With LAK on r²SCAN geometries, we obtain for an In atom (neighbours O at 2.06, 2.07, 2.13, 2.16 and 2.24 Å; nearest metal Zn at 2.87 Å; 7.41 Å from the defect) at an O vacancy holding one H (charge 0; as H on metal; the missing O was bonded to 2 In and 2 Zn; nearest metals Zn at 1.7 Å, Zn at 1.7 Å, In at 2.7 Å, Ga at 3.0 Å and In at 3.2 Å) in amorphous InGaZnO4 (cooled at 270 K/ps) (remark: not checked against measurements; a learned potential made the glass; the structure isn't a minimum in HSE06; it may ionize in a larger cell; the isotropic part lacks core polarization; this form is never the stable one in HSE06) an isotropic ¹¹⁵In hyperfine coupling of 95.0 MHz, a principal ¹¹⁵In hyperfine value (smallest in size) of 91.0 MHz, a principal ¹¹⁵In hyperfine value (middle in size) of 92.0 MHz and a principal ¹¹⁵In hyperfine value (largest in size) of 103 MHz.